transition-state theory on r2SCAN+rVV10 predicts that GeCl4 adsorbed on amorphous SiO2 after drying, with exposed, strained Si and a free OH coverage of 1.4 per nm² (10 Pa gas pressure, 1.45 nm² cell) (remark: not checked against measurements; one patch of a glass that a learned potential made; the slab has a lower form) has a log10 of the equilibrium fractional coverage of the molecular (non-dissociated) precursor state at 250 °C, ignoring its reactions of -7.4.